We ran r2SCAN on lithium thiophosphate (Li$_{3}$PS$_{4}$) (space group I$\bar{4}$2m) and found that its theoretical density is 1.91 g/cm3, its energy relative to competing phases is 10 meV/atom and its atomization energy per atom is 3.56 eV per atom. We ran r2SCAN on Ti2Rh (space group I4/mmm) and found that its theoretical band gap is 0.00 eV. In the lab, Ti2Rh (phase not stated) shows a band gap of 0 eV (a metal, no gap). When YNaRb$_{2}$I$_{6}$ (space group Fm$\bar{3}$m) is calculated with r2SCAN+rVV10, the formation energy from the elements is -1.60 eV per atom. When SnInCl$_{3}$ (space group R$\bar{3}$) is calculated with rev-vdW-DF2, the atomic volume is 30.9 Å³/atom.